compound; symmetry; system; method; remark; result
monoclinic HfO2; P21/c; C on O's site next to Ti on Hf's site, charge +2, on the O site with 3 Hf at 2.04 to 2.14 Å, atom: O with 1 C at 1.50 Å, 2 Hf at 2.18 to 2.19 Å and 1 Ti at 2.32 Å, 1.5 Å from the defect; HSE06 ΔSCF on r²SCAN geometries; such values missed their lab check; "O 1s BE shift referenced to the same crystallographic site in the pristine host 1.89 eV; O 1s core-level shift with respect to the site-averaged pristine bulk value 1.63 eV"
wurtzite ZnO; P63mc; Re on Zn's site, charge +2, spin 3/2, about Cs symmetry, nucleus: Re with 5 O at 1.92 to 2.09 Å, part of the defect and with the most spin; DD-PBE0 on HSE06 geometries; -; integrated spin magnetization in the atom's Voronoi volume 2.232 electrons
a C dangling bond (backed by three Si) near the interface of SiO2 on the polar faces of 4H-SiC; -; 0.8 Å into the 4H-SiC from interface 2, the C face, (000-1), of 4H-SiC against SiO2, total charge +1, reaction: C-F → bare C + F in a nearby bond; r2SCAN meta-GGA; "one path at one site in one model; not checked against measurements"; "energy of the transition state relative to the neutral passivated site alone and a hole at the valence edge of 4H-SiC 3.70 eV; energy of the final state relative to the neutral passivated site alone and a hole at the valence edge of 4H-SiC 3.48 eV"
aqueous H2SO5 oxidation of the Si-C bond in a Si(OSiH3)2(OH)-CH3 cluster representing low-k SiCOH; -; microsolvated by 3 additional waters, 1 M etchant with its components preassociated, oxidation via a stepwise route; ωB97M-V/SMD//B3LYP-D4; this method missed its lab check; "ΔG of the reactant complex vs. separated reactants (25 °C) 20.4 kJ/mol; relative Gibbs energy of TS1 (Si-O bond forming and H transfer, 25 °C, separated reactants taken as zero) 81.7 kJ/mol; Gibbs free energy of the intermediate (adduct) relative to the separated reactants at 25 °C 74.3 kJ/mol; relative Gibbs energy of the post-reaction complex (25 °C, separated reactants as zero) -316.9 kJ/mol"